Calculated properties

Cu diffusion along the coincidence interface of Ru(0001) with N-terminated wurtzite AlN(000-1) (surface cell ratio 4:3, misorientation 30°, ε1 = 0.5% and ε2 = 0.5% in AlN) was studied in DFT (PBEsol) (remark: the same calculation in r2SCAN missed its lab check; an idealized interface), where its segregation energy from its most stable site in bulk Ru (negative if bound) equals -0.68 eV.
Within DFT (PBEsol), the band of the W-O stretch of O bonded to C and two W (mixed with the skeletal bend at C bonded to O, Ru and three W; one mode per cell) at the reacting site after the step Ru(dmbd)(CO)3 → Ru(dmbd)(CO)2* + CO* (dmbd = 2,3-dimethylbutadiene) on pristine W(110) (A_cell = 1.1 nm²) (remark: the product may have lower forms) is found to have a mean length of the stretching bonds of 2.225 Å.